intermetallic VMo4 (0001) (R-3m), 8.9 Å film / hybrid DFT (HSE06) / computed energy band gap: 0.00 eV
intermetallic Ir5Rh4 (100) (I4/mmm), 4.0 Å film / hybrid DFT (HSE06) / work function Φ: 4.11 eV
Cu2CdSnTe4 (I-42m), I substituting for Te, 1 in 16 / PET-OMat-S+D3(BJ) (machine-learned potential) / energy of substitution: -0.05 eV
intermetallic Mg6ZnIn2 (P-62m) / DFT (r2SCAN) / density of states within about 0.2 eV of the Fermi energy: 0.416 states/eV per atom
intermetallic Ti6AuGa5 (001) (Immm), 11.8 Å film / DFT (PBEsol) / work function Φ: 4.19 eV
intermetallic PuAl3 (Pm-3m), point defect Va_Pu^0, 32-atom cell, Pu-rich / DFT (PBEsol) (remark: not the ground state) / ΔE_f: 2.72 eV
strontium gold arsenide (SrAu4As2) (P42/mnm), point defect Au_As^0, 28-atom cell / DFT (r2SCAN) / mean radial displacement of the defect's first coordination shell (positive outward): 0.057 Å / displacement d_max of the most displaced host atom: 0.330 Å
scheelite-type EuMoO4 (001), 8.6 Å film / DFT (PBEsol) / net magnetization: 1.17 Bohr magnetons per atom